DFT results

EuBi2O4I (space group P4/mmm), (001) surface, ending in half a plane of I over Bi, from the bulk band edges by DFT (r2SCAN) → electron affinity 6.26 eV
CaZnF4 (space group I41/a), interstitial F by r2SCAN with HSE06 band edges (remark: further charges may be stable) → transition level above valence band (0/-1) 2.88 eV, transition level below conduction band (0/-1) 4.87 eV
BaSrTi₂O₆ (barium strontium titanium oxide) (space group I4mm), migration of the O vacancy, ion charge: -2, path: the easiest that leads in all three directions by r2SCAN on a learned potential's paths → migration barrier in all three directions 0.60 eV
Sr2O(CN2) (space group R-3m), interstitial N, in the growth that favours it most by r2SCAN with HSE06 band edges → formation energy with Fermi level in mid gap 3.88 eV
TeSe (space group P1), Cl dopant on a Se site (Cl_Se), site 1a at 0.5 0.23 0.68 by r2SCAN+rVV10 with HSE06 band edges (remark: further charges may be stable) → unpaired electrons (charge +1) 0.00, unpaired electrons (charge 0) 1
zircon-type ZrSiO₄, Nb dopant on a Zr site (Nb_Zr) by hybrid DFT (HSE06) → emission width at 300 K (hole capture at charge 0) 0.71 eV
SrMgCoF₆ (strontium magnesium cobalt fluoride) (space group P3̄1c), (101̄0) face, terminated by half a layer of Sr₂F₄ over MgCo by r2SCAN+U → filled surface states above valence top 0.14 eV, tensile surface stress averaged over directions -0.1 N/m
Pt2ZnAl2 (space group P-3m1), (10-10) surface, ending in Zn over PtAl by DFT (r2SCAN) → work function 4.03 eV